Calculated properties

Q: What does rev-vdW-DF2 in Quantum ESPRESSO on VASP's geometries give for a bilayer of MoSSe (S-Mo-Se from the bottom) on MoSe2 midway between AbA BcB and AbA CaC stacking (registry given bottom first, anions in caps, strained to a shared lattice constant a) (remark: not checked against measurements; sensitive to the choice of valence shells)?
A: The ΔE_tot w.r.t. AbA BcB stacking is 18.91 meV per unit cell.

Q: What does r²SCAN+rVV10 give for a bilayer of H-WSTe (Te-W-S from the bottom) on WSe2 midway between AbA BcB and AbA CaC stacking (registry given bottom first, anions in caps, strained to a shared lattice constant a) (remark: not checked against measurements)?
A: The ΔE_tot w.r.t. AbA BcB stacking is 9.96 meV per unit cell, the interlayer distance between facing atomic planes is 3.597 Å and the potential step (top vacuum minus bottom vacuum) is -1384.2 mV.

Task: estimate the HSE06-D3(BJ) on r²SCAN+rVV10 geometries result for a parallel bilayer of MoSe2 midway between AbA BcB and AbA CaC stacking (at -2% biaxial strain, sites lettered from the bottom, anions in capitals) (remark: not checked against measurements; sensitive to the layer spacing, which this method didn't relax).
Answer: ΔE_tot w.r.t. AbA BcB stacking 24.71 meV per unit cell

Task: estimate the optB86b-vdW result for a bilayer of WSSe (S-W-Se from the bottom) on MoSSe (Se-Mo-S from the bottom) midway between AbA BcB and AbA CaC stacking (registry given bottom first, anions in caps, strained to a shared lattice constant a) (remark: not checked against measurements; sensitive to the choice of valence shells).
Answer: ΔE_tot w.r.t. AbA BcB stacking 15.81 meV per unit cell and interlayer distance between facing atomic planes 3.125 Å

Task: estimate the LDA result for monolayer H-WSTe (S-W-Te from bottom to top) on monolayer MoSe2 with AbA CaC stacking (registry given bottom first, anions in caps, strained to a shared lattice constant a) (remark: not checked against measurements).
Answer: ΔE_tot w.r.t. AbA BcB stacking 9.34 meV per unit cell, interlayer distance between facing atomic planes 2.958 Å, potential step (top vacuum minus bottom vacuum) 1434.6 mV, interlayer shear mode of rigid layers 17.4 cm^-1 and LB mode frequency (rigid-layer approximation) 29.1 cm^-1

Task: estimate the r²SCAN+rVV10 result for a stack of two identically oriented MoS2 monolayers with an interlayer registry halfway between AbA BcB and AbA CaC (with -2% biaxial strain applied, stacking notation starts at the bottom, capitals mark anions) (remark: not checked against measurements).
Answer: ΔE_tot w.r.t. AbA BcB stacking 13.25 meV per unit cell and interlayer distance between facing atomic planes 3.242 Å

Q: What does LDA give for the on-top (AbA AbA) configuration of parallel double-layer WS2 (with -1% biaxial strain applied, stacking notation starts at the bottom, capitals mark anions) (remark: not checked against measurements)?
A: The ΔE_tot w.r.t. AbA BcB stacking is 61.00 meV per unit cell and the interlayer distance between facing atomic planes is 3.673 Å.

Q: What does r²SCAN+rVV10 give for a parallel bilayer of WS2 on MoS2 midway between AbA BcB and AbA CaC stacking (registry given bottom first, anions in caps, strained to a shared lattice constant a) (remark: not checked against measurements)?
A: The ΔE_tot w.r.t. AbA BcB stacking is 13.68 meV per unit cell, the interlayer distance between facing atomic planes is 3.228 Å and the potential step (top vacuum minus bottom vacuum) is 27.7 mV.

Task: estimate the RPA@PBEsol on r²SCAN+rVV10 geometries result for a bilayer of WSSe (S-W-Se from the bottom) on WSe2 midway between AbA BcB and AbA CaC stacking (sites lettered from the bottom, anions in capitals, strained to a common lattice) (remark: not checked against measurements; sensitive to the layer spacing, which this method didn't relax).
Answer: ΔE_tot w.r.t. AbA BcB stacking 18.91 meV per unit cell

Q: What does r²SCAN+rVV10 give for a parallel bilayer of WSe2 in AbA AbA stacking (at +4% biaxial strain, sites lettered from the bottom, anions in capitals) (remark: not checked against measurements)?
A: The ΔE_tot w.r.t. AbA BcB stacking is 79.80 meV per unit cell and the interlayer distance between facing atomic planes is 3.892 Å.

Q: What does rev-vdW-DF2 give for a parallel bilayer of H-MoTe2 midway between AbA BcB and AbA CaC stacking (with +2% biaxial strain applied, stacking notation starts at the bottom, capitals mark anions) (remark: not checked against measurements; sensitive to the choice of valence shells)?
A: The ΔE_tot w.r.t. AbA BcB stacking is 25.09 meV per unit cell and the interlayer distance between facing atomic planes is 3.544 Å.

Task: estimate the r²SCAN+rVV10 result for a bilayer of MoSSe (Se-Mo-S from the bottom) on MoSSe (S-Mo-Se from the bottom) with its upper layer shifted 1/6 of the cell's long diagonal from AbA AbA stacking (sites lettered from the bottom, anions in capitals, AbA BcB is at 1/3) (remark: not checked against measurements).
Answer: ΔE_tot w.r.t. AbA BcB stacking 39.87 meV per unit cell, interlayer distance between facing atomic planes 3.635 Å and potential step (top vacuum minus bottom vacuum) -6.0 mV

Q: What does RPA@PBEsol on r²SCAN+rVV10 geometries give for a bilayer of MoSSe (S-Mo-Se from the bottom) on WSe2 midway between AbA BcB and AbA CaC stacking (registry given bottom first, anions in caps, strained to a shared lattice constant a) (remark: not checked against measurements; sensitive to the layer spacing, which this method didn't relax)?
A: The ΔE_tot w.r.t. AbA BcB stacking is 22.39 meV per unit cell.